Calculated properties

At the B2GP-PLYP-D3(BJ)//ωB97X-D3(BJ) level, the gas-phase ion-pair formation e⁻ + InF2(OH) → InF2⁺ + OH⁻ + e⁻ (remark: not checked against measurements) shows a thermodynamic energy threshold E_thr at 0 K of 10.69 eV.
According to B2GP-PLYP-D3(BJ)//ωB97X-D3(BJ), the Br⁻ + AsOBr⁺ ion-pair channel of gas-phase AsOBr2 under electron impact (remark: not checked against measurements) has a thermodynamic energy threshold E_thr at 0 K of 8.04 eV.
At the r2SCAN-D4//ωB97X-D3(BJ) level, the gas-phase dissociative electron attachment e⁻ + InCl3(OH2) → InCl2(OH2)⁻ + Cl (remark: not checked against measurements) shows a thermodynamic energy threshold E_thr at 0 K of 0.70 eV.
At the B2GP-PLYP-D3(BJ)//ωB97X-D3(BJ) level, the electron-induced fragmentation of gas-phase SO into O⁺, a neutral sulfur atom and 2 outgoing electrons (remark: not checked against measurements) shows a thermodynamic energy threshold E_thr at 0 K of 18.93 eV.